Calculated properties

Within HSE06 on r2SCAN+rVV10 geometries, a free-standing (100) film of 6 cation layers cut from monoclinic (P21/c) ZrO2 (with 1 HF taken up on each face per 28 Å² cell) (remark: not checked against measurements; sensitive to the arrangement of H) is found to have a magnitude of the difference between its faces' vacuum levels of 0.00 eV and a change in ionisation energy from the bare film (from the bulk band edge, mean of both faces) of 0.50 eV.